| compound | symmetry | case | functional | remark | electronic DOS in a window of about ±0.4 eV centered on the Fermi energy [states/eV per atom] |
|---|---|---|---|---|---|
| ScMn$_2$C$_2$ | Fddd | - | r2SCAN+rVV10 | - | 0.654 |
| AuAg | P-3m1 | - | SOGGA | doubtful | 0.347 |
| ScZrPd$_4$Ga$_2$ | P-6m2 | point defect Pt$_{\mathrm{Pd}}$ (next to 3 Ga, 4 Pd, 3 Sc and 1 Zr), substituted fraction x = 1/16 | r2SCAN+SOC | - | 0.529 |
| Sc$_2$SbSe | Pnma | - | LDA | - | 0.533 |